compound & case & theory & remark & result \\
\hline
amorphous SiO$_{2}$ surface with an OH density of 4.1 nm⁻² & reaction O-H* + Ru(tmm)(CO)3 → O-Ru(CO)3(tmm·H)* (Ru(tmm)(CO)3 = tricarbonyl(trimethylenemethane)ruthenium) at a full inhibitor layer of 1,3-diisopropylimidazol-2-ylidene (bound by IiPr + H* → C9H17N2*; 0.7 per nm²), surface cell area 1.45 nm², p = 10 Pa & transition-state theory on optB88-vdW//r2SCAN+rVV10 & not checked against measurements; one patch of a glass that a learned potential made; the product can fall back, so it assumes a further step that takes 1 s; the slab has a lower form; with estimated vibrations & log₁₀ of the net reaction rate per surface site (s⁻¹) at 150 °C, side reactions ignored -3.7; log₁₀ of the net reaction rate per surface site (s⁻¹) at 250 °C, side reactions ignored -5.5; log₁₀ of the net reaction rate per surface site (s⁻¹) at 350 °C, side reactions ignored -6.9 \\
amorphous HfO$_{2}$ surface with an OH density of 6.7 nm⁻² & reaction Hf(NO3)4 → Hf(NO3)3* + NO3* at a full inhibitor layer of acetic acid (bound by AcOH + OH* → C2H3O2* + H2O; 6.7 per nm²), less one molecule per cell,, surface cell area 1.19 nm², p = 10 Pa & transition-state theory on rev-vdW-DF2//r2SCAN+rVV10 & not checked against measurements; an unconfirmed saddle; one patch of a glass that a learned potential made; the product can fall back, so it assumes a further step that takes 1 s; with estimated vibrations & log₁₀ of the net reaction rate per surface site (s⁻¹) at 150 °C, side reactions ignored -17.7; log₁₀ of the net reaction rate per surface site (s⁻¹) at 250 °C, side reactions ignored -17.4; log₁₀ of the net reaction rate per surface site (s⁻¹) at 350 °C, side reactions ignored -17.2 \\
TiN (100), bare & reaction Mo(CO)6 → Mo(CO)5* + CO* at a full inhibitor layer of hexafluoroacetylacetone (enol) (bound by Hhfac → C5HO2F6* + ½ H2; 2.8 per nm²), less one molecule per cell,, surface cell area 1.78 nm², p = 10 Pa & transition-state theory on optB88-vdW//r2SCAN+rVV10 & not checked against measurements; its electronic state is in doubt; the product can fall back, so it assumes a further step that takes 1 s; with estimated vibrations & log₁₀ of the net reaction rate per surface site (s⁻¹) at 150 °C, side reactions ignored -16.9; log₁₀ of the net reaction rate per surface site (s⁻¹) at 250 °C, side reactions ignored -16.7; log₁₀ of the net reaction rate per surface site (s⁻¹) at 350 °C, side reactions ignored -16.6 \\
clean Cu(111) surface & reaction Si(OH)(OtBu)3 → C12H27O4Si* + H* (by O-H scission; Si(OH)(OtBu)3 = tris(tert-butoxy)(hydroxy)silane), surface cell area 1.48 nm², p = 10 Pa & transition-state theory on rev-vdW-DF2//r2SCAN+rVV10 & this method missed its lab check on sticking probabilities; assumes that the H is carried off & log₁₀ of the net reaction rate per surface site (s⁻¹) at 150 °C, side reactions ignored -0.3; log₁₀ of the net reaction rate per surface site (s⁻¹) at 250 °C, side reactions ignored -0.6; log₁₀ of the net reaction rate per surface site (s⁻¹) at 350 °C, side reactions ignored -0.7; log₁₀ of the net reaction rate per surface site (s⁻¹) at 450 °C, side reactions ignored -0.8 \\
clean Ru(0001) surface & reaction C3H4F3S* → C3H4F3* + S* at a full inhibitor layer of CF3C2H4SH (bound by CF3C2H4SH → C3H4SF3* + ½ H2; 5.7 per nm²), slab cell with a surface area of 1.57 nm² & transition-state theory on rev-vdW-DF2//r2SCAN+rVV10 & r2SCAN+rVV10 missed its lab check on layers' densities and losses; the loss may only thin the layer; the product can fall back, so it assumes a further step that takes 1 s; the products may lie far above their lowest places; with estimated vibrations & log₁₀ of the net reaction rate per surface site (s⁻¹) at 150 °C, side reactions ignored -3.6; log₁₀ of the net reaction rate per surface site (s⁻¹) at 250 °C, side reactions ignored -3.0; log₁₀ of the net reaction rate per surface site (s⁻¹) at 350 °C, side reactions ignored -2.5; log₁₀ of the net reaction rate per surface site (s⁻¹) at 450 °C, side reactions ignored -2.2 \\
clean W(110) surface & reaction Hf(NMe2)4 → C8H23HfN4* + H* (by C-H scission; Hf(NMe2)4 = tetrakis(dimethylamido)hafnium) at a full inhibitor layer of (dimethylamino)dimethyl(3,3,3-trifluoropropyl)silane (bound by SiMe2(C2H4CF3)(NMe2) → SiC6H13NF3* + CH3*; 1.3 per nm²), less one molecule per cell,, surface cell area 1.48 nm², p = 10 Pa & transition-state theory on rev-vdW-DF2//r2SCAN+rVV10 & not checked against measurements; with estimated vibrations & log₁₀ of the net reaction rate per surface site (s⁻¹) at 150 °C, side reactions ignored 4.1; log₁₀ of the net reaction rate per surface site (s⁻¹) at 250 °C, side reactions ignored 4.1; log₁₀ of the net reaction rate per surface site (s⁻¹) at 350 °C, side reactions ignored 4.0 \\